Simulation summary

RPBE+D4 run on bulk diffusion of W in Ru (remark: the same calculation in r2SCAN missed its lab check) finished: energy of substitutional W relative to the lowest-energy W configuration there = 0.00 eV, substitutional tungsten–ruthenium vacancy pair energy relative to the most stable tungsten state there = 3.28 eV